First-principles data

CuRhRuTa [Pmmm] / DFT (PBEsol) (remark: without LO-TO splitting) / highest zone-center phonon 237 cm-1